DFT results

1. β-gallium oxide in C2/m, substitutional Sb impurity at the Ga site (Sb_Ga), Ga site type: 6 × O at mean 2.00 Å, spin polarization 0 μB at q = +2 and 1 μB at q = +1: DD-r2SCAN (remark: one charge is never the lowest (negative U); such values missed their lab check) optical ionization energy (vertical) for electron detrapping from charge +1 2.53 eV
2. P-doped wurtzite Al0.75Sc0.25N (2.08% anion substitution), zero stress, single Al36Sc12PN47 SQS, homogeneous polarization switching via the nonpolar h-BN-like phase: r2SCAN (remark: the same calculation in r2SCAN+rVV10 missed its lab check; real films switch at far lower fields) intrinsic coercive field for forward switching, from the steepest slope of the energy path 20.2 MV/cm, Ec,int from the path's maximum slope, backward direction 19.6 MV/cm